monoclinic Sc2AlN3 (space group P21/m) by DFT (PBEsol) -> volume 10.2 Å³/atom
BaScP (space group P4/nmm), neutral Sc-on-Ba antisite, 24-atom cell, from the pure elements by DFT (PBEsol) -> defect formation energy 1.12 eV